First-principles data

## Al5P4As (I-4m2, tetragonal)
DFT (r2SCAN) results
remark: doubtful
average electron effective mass: 0.34 m_e

## Cs2TeBr3Cl3 (Cm, monoclinic)
DFT (PBEsol) results
remark: doubtful: it relaxed to a cell whose proportions differ from the given one's by over 8%
average electron effective mass: 0.49 m_e